{"compound": "Mg2RuZn3", "space_group": "R-3m", "method": "DFT-r2SCAN", "cell volume per atom [Å³ per atom]": 15.7}